When Ge on La's site next to a vacancy of O in hexagonal La2O3 (P-3m1) is calculated with HSE06, the magnetic moment (q = +3) is 0 μB, the magnetic moment (q = +1) is 0 μB, the magnetic moment (q = -1) is 0 μB and the magnetic moment (q = -3) is 0 μB.
We ran DD-RSH-CAM on an Y atom occupying a Cd lattice site in CdPdF$_{6}$ (R-3, no. 148) (remark: further charges may be stable) and found that its (+/0) charge transition level above the VBM is 4.87 eV and its (+/0) charge transition level below the CBM is 2.40 eV.
When a (14-50) slab of Y$_{3}$Pd$_{4}$ (R-3, no. 148) (top layer YPd, then YPd$_{2}$) is calculated with r2SCAN, the outward shift δz of outer Y atoms with respect to mid-slab is -0.13 Å.
When a vacant P site in Ba$_{3}$In$_{2}$P$_{4}$ (C2/c, no. 15) (site 8f at 0.16 0.09 0.57) is calculated with HSE06 (remark: further charges may be stable), the (3+/+) charge transition level above the VBM is 0.12 eV, the (3+/+) charge transition level below the CBM is 1.70 eV, the (+/0) charge transition level above the VBM is 1.05 eV, the (+/0) charge transition level below the CBM is 0.77 eV, the (0/−) charge transition level above the VBM is 1.09 eV and the (0/−) charge transition level below the CBM is 0.73 eV.
We ran r²SCAN with HSE06 band edges on Cr on Cd's site in Cd2Si2AsP3 (C2) and found that its number of unpaired electrons in the +1 charge state is 3, its number of unpaired electrons in the 0 charge state is 4 and its number of unpaired electrons in the -1 charge state is 5.
When the complex formed by Cu at an interstitial site and a C atom occupying a Si lattice site in alpha-quartz SiO$_{2}$ is calculated with HSE06 (remark: C_Si–Cu_i(-2) can rearrange into a lower defect; the host may rearrange around C_Si–Cu_i(-2); some electrons of C_Si–Cu_i(-2) may be the host's own; C_Si–Cu_i can rearrange into a lower defect; the host may rearrange around Cu_i(-1)), the pair binding energy (energy cost of separating the pair) for C$_\text{Si}^{0}$ + Cu$_\text{i}^{-}$ + e⁻ → (C$_\text{Si}$-Cu$_\text{i}$)$^{2-}$ is 2.06 eV.
We ran r²SCAN with HSE06 band edges on Li at an interstitial site in zinc blende BeS (F-43m, no. 216) (in the growth that favours it most) and found that its defect formation energy at the valence band maximum (q = +1) is -0.95 eV and its defect formation energy at the valence band maximum (q = 0) is 3.04 eV.
When a (001) slab of CoGa$_{2}$F$_{9}$ (C2/m, no. 12) (top layer half a layer of F, then Ga, from the bulk band edges) is calculated with r²SCAN+U, the conduction band minimum below the vacuum level is 8.47 eV.
When a (101) slab of HoTi$_{2}$Ga$_{4}$ (I4/mmm, no. 139) (top layer 2 Ga, then Ti) is calculated with r2SCAN, the outward shift δz of outer Ga atoms with respect to mid-slab is -0.10 Å.
We ran r2SCAN on a (021) slab of Pd$_{3}$Be (Cmcm, no. 63) (top layer Pd, then Pd and Be) and found that its outward shift δz of outer Pd atoms with respect to mid-slab is -0.04 Å.
When a (100) slab of Ca$_{4}$Al$_{2}$Si$_{2}$O$_{11}$ (C2, no. 5) (top layer half a layer of O, then Ca) is calculated with r2SCAN, the filled surface-state level above E$_{v}$ is 0.62 eV, the energy of the lowest unoccupied surface state below the CBM is 0.29 eV and the average surface stress (f$_{xx}$ + f$_{yy}$)/2 (positive in tension) is 0.4 N/m.
When a (10-10) slab of Ca$_{3}$Ga$_{3}$SbSi$_{2}$O$_{14}$ (P321, no. 150) (top layer O, then Ca) is calculated with r2SCAN, the surface energy per unit area is 1.08 J/m².
When a Se atom occupying a P lattice site in NaP (P2$_{1}$2$_{1}$2$_{1}$, no. 19) (site 4a at 0.15 0.18 0.12, in the growth that favours it most) is calculated with r²SCAN with HSE06 band edges, the midgap formation energy is 2.05 eV.
When a Gd atom occupying a Zn lattice site in ZnRh$_{2}$O$_{4}$ (Fd-3m, no. 227) is calculated with DD-RSH-CAM (remark: further charges may be stable; 4f levels left out), the (+/0) charge transition level above the VBM is 3.18 eV and the (+/0) charge transition level below the CBM is 0.51 eV.
We ran HSE06 on LaPSe$_{4}$ (P2$_{1}$/m, no. 11) and found that its computed E$_{g}$ (monolayer) is 2.44 eV.
We ran r²SCAN+rVV10 on MgZnF4 (C2/m) and found that its shortest Mg–F bond length is 2.00 Å and its shortest Zn–F bond length is 2.03 Å.
When a randomly substituted solid solution of HgSe$_{1-x}$Te$_{x}$ (x = 0.5) (P3$_{2}$21, no. 154) is calculated with r²SCAN+rVV10, the alloy formation energy relative to the end members is 10.3 meV/atom, the enthalpic interaction parameter is 0.082 eV per shared site, the mass density is 8.81 g/cm^3 and the relative volume deviation from Vegard's law is 0.8 %.
When the (100) surface of rock-salt BaTe (Fm-3m) (ending in BaTe over BaTe, from the bulk band edges) is calculated with r²SCAN+rVV10, the conduction band minimum below the vacuum level is 2.66 eV. Experimentally, BaTe (cubic, Fm-3m) has an electron affinity of 1.43 eV (298 K).
We ran HSE06 on the complex formed by a Be atom occupying a Ga lattice site and a B atom occupying a Ga lattice site in ZB GaAs and found that its pair binding energy (energy cost of separating the pair) for B$_\text{Ga}^{0}$ + Be$_\text{Ga}^{-}$ → (B$_\text{Ga}$-Be$_\text{Ga}$)$^{-}$ is -0.05 eV.
When the (11-1) surface of Ag2Al2Te3S (C2) (ending in AgAlTe over S and, on the other side, ending in Ag over Te) is calculated with r²SCAN+rVV10, the average surface formation energy is 0.46 J/m² and the directionally averaged mean tensile surface stress f is 0.6 N/m.
We ran r²SCAN+rVV10 with HSE06 band edges on a Sr atom occupying an Ag lattice site in AgVO$_{3}$·H$_{2}$O (Pnma, no. 62) and found that its ZPL position for hole capture by a center of charge 0 is 2.25 eV, its lattice relaxation energy for hole capture by the 0 charge state is 0.49 eV, its average phonon energy ⟨ħω⟩ for hole trapping at a defect of charge 0 is 109 meV, its classical barrier for nonradiative hole capture in charge state 0 is 1.56 eV, its vertical emission energy for radiative hole capture by the 0 state is 1.76 eV and its free-to-bound emission linewidth at 300 K (hole capture in charge state 0) is 0.55 eV.
We ran r²SCAN with HSE06 band edges on a N atom occupying a S lattice site in Sc$_{4}$SeS$_{5}$ (C2/m, no. 12) (site 4i at 0.34 0 0.67, in the growth that favours it most) and found that its midgap formation energy is 1.85 eV.
We ran r²SCAN+rVV10 with HSE06 band edges on F on Se's site in SiSeS (P21/c) (in the growth that favours it most) and found that its defect formation energy at the valence band maximum (q = +1) is 0.16 eV, its defect formation energy at the valence band maximum (q = 0) is 1.74 eV and its defect formation energy at the valence band maximum (q = -1) is 3.96 eV.
When a small electron polaron in Rh2O3(II)-type Ga$_{2}$O$_{3}$ is calculated with r2SCAN (remark: no self-trapped carrier was found), the E$_{trap}$ is 0.00 eV.